First-principles data

[r²SCAN+rVV10] barium zinc antimonide BaZn2Sb2 [No. 62]: total magnetic moment per atom = 0.00 μB/atom
[r2SCAN] Al6Zr24N13 [Amm2], no spin: atomic volume = 15.7 Å3/atom
[r²SCAN+rVV10] MgGa2Te4 [I-4]: total magnetic moment per atom = 0.00 μB/atom
[r²SCAN, against HSE06's band edges] Sr3CaO4 [Pm-3m], interstitial S: donor energy level below the bottom of the conduction band = 3.41 eV, E_A − E_V = 3.23 eV, depth ΔE of the deepest defect level from the closer of E_c and E_v = 1.63 eV
[r2SCAN] scandium iridium germanide ScIrGe [No. 62], (101) facet: workfunction = 3.55 eV
[r²SCAN+rVV10] Cs3Ta(O2)4 [No. 121]: {001} Wulff area fraction = 4.8 %
[HSE06] ScSF [No. 59]: computed minimum vertical gap between the valence and conduction bands = 3.37 eV
[HSE06] sodium tin selenide Na2SnSe3 [No. 14]: computed minimum vertical gap between the valence and conduction bands = 2.29 eV, computed electronic band gap E_g with SOC included = 2.23 eV
[r2SCAN] (100)-oriented Zr8O2N3 surface [No. 12]: workfunction = 4.28 eV
[r2SCAN] (0001)-oriented D019 Co3Pt surface (remark: on (0001), C next to Co and Pt, O to Co): kinetic barrier to dissociative adsorption of CO2 gas with the r2SCAN meta-GGA = 0.304 eV
[r²SCAN+rVV10] In31TcTe16Se32 [Cm] (remark: the magnetic order is undecided): total magnetic moment per atom = 0.05 μB/atom
[r2SCAN] ThAuAl2 intermetallic [No. 63], (131) facet: workfunction = 3.83 eV
[r²SCAN+rVV10] Cu15Hg8ReSi8Te24S8 [No. 1]: atomic volume = 25.3 Å3/atom
[r²SCAN+rVV10] magnesium gallium chromium sulfide Mg2GaCr3S8 [No. 166]: atomic volume = 18.8 Å3/atom
[r2SCAN] (110)-oriented TiSi26C27 surface [No. 216]: surface energy σ = 3.08 J/m^2
[r2SCAN] CaTiSe2 [R-3m], (10-14) surface: surface energy σ = 0.48 J/m^2